Calculated properties

* CaYB2O6 in R-3, C_B, substitution level 1/8: PET-OMat-S (machine-learned potential) energy of substitution 0.7 eV
* Ta2Ru3Pd3 in Pmmm, In_Pd (next to 2 Pd, 6 Ru and 4 Ta), substitution level 1/12: DFT-PBEsol energy of substitution 0.5 eV
* HfZr3Se6Te2 in P3m1, Br_Se (site 2 of 6), substitution level 1/18: PET-MAD-S 1.6 (machine-learned potential) (remark: doubtful: it includes the strain energy of another functional's geometry) energy of substitution 0.0 eV
* Ta2CrRu in Fm-3m, Au_Ru, substitution level 1/8: DFT-PBEsol energy of substitution 2.1 eV
* Mo4Ni3 in Cmmm, Fe_Mo (15-fold site), substitution level 1/16: DFT-r2SCAN energy of substitution 0.2 eV
* La4Pt3Zn in Pmm2, Cd_Zn, substitution level 1/4: PET-OMAD-S (machine-learned potential) energy of substitution 0.3 eV
* TaWMoP3 in R3, Ti_Ta, substitution level 1/4: DFT-PBEsol energy of substitution -0.7 eV
* wurtz-stannite Ag2ZnSiS4, B_Si, substitution level 1/4: DFT-r2SCAN energy of substitution 1.8 eV
* InSnSb in P3m1, Zn substituting for In, 1 in 9: optB88-vdW (remark: doubtful: it includes the strain energy of another functional's geometry) energy of substitution 0.3 eV
* Cu2ZnGeTe4 in I-42m, Ti substituting for Zn, 1 in 4: SevenNet-l3i5 (machine-learned potential) energy of substitution -0.1 eV
* Pt2BiSe3 in R-3m, Sn_Bi, substitution level 1/4: OFR2 (remark: doubtful: it includes the strain energy of another functional's geometry) energy of substitution -0.2 eV
* Hf3Si2 in P4/mbm, Be_Si, substitution level 1/12: r2SCAN+D3(BJ) energy of substitution 1.8 eV
* ZrSiO4 in I41/amd, Ge substituting for Si, 1 in 6: PET-OMat-S (machine-learned potential) energy of substitution 3.7 eV
* ordered Zr0.6Ti0.4S2 in P-1, P_S (site 3 of 5), substitution level 1/20: DFT-r2SCAN (remark: doubtful: it includes the strain energy of another functional's geometry) energy of substitution 2.8 eV
* PtPd2Al in Fmmm, Ni_Al, substitution level 1/8: DFT-PBEsol energy of substitution 3.2 eV
* RbGaBr6 in P1, Te_Br (site 3 of 6), substitution level 1/18: PET-OMat-S (machine-learned potential) energy of substitution 2.3 eV
* rock-salt InP, Pt_In, substitution level 1/16: rMS-RPBEl (remark: doubtful: it includes the strain energy of another functional's geometry) energy of substitution -1.0 eV
* double perovskite NaLa2RuO6, Li_Na, substitution level 1/4: r2SCAN+D3(BJ)-ATM (remark: not the ground state) energy of substitution -0.5 eV
* ScRhNiZn in F-43m, Pd_Ni, substitution level 1/8: PET-OMat-S (machine-learned potential) energy of substitution -0.7 eV
* rhombohedral Ni3C, Ta_Ni, substitution level 1/24: DFT (LDA) (remark: doubtful: it includes the strain energy of another functional's geometry) energy of substitution -0.1 eV
* CaV2O5 in P21/m, Se_O (next to 3 V), substitution level 1/20: DFT (LDA) (remark: doubtful: it includes the strain energy of another functional's geometry) energy of substitution 5.3 eV
* In6Al2P5Sb3 in Pm, Ru_In (site 5 of 6), substitution level 1/12: optPBE-vdW energy of substitution 1.4 eV
* In5Al2As7 in I-4m2, Zn_In (site 1 of 3), substitution level 1/10: DFT (LDA) (remark: doubtful: it includes the strain energy of another functional's geometry) energy of substitution 0.5 eV
* rock-salt SnTe in Fm-3m, Se_Sn, substitution level 1/16: DFT-HSE06 (remark: doubtful: it includes the strain energy of another functional's geometry) energy of substitution 2.1 eV